Simulation summary

We ran rev-vdW-DF2 on CCCHO adsorbed on the Cu (111) facet and found that its d_min(C–Cu), adsorbate C to surface Cu is 1.88 Å, its d_min(O–Cu), adsorbate O to surface Cu is 2.08 Å, its longest C–C bond in the adsorbed species is 1.40 Å, its C–H bond length in the adsorbate is 1.10 Å and its C–O bond length in the adsorbate is 1.27 Å.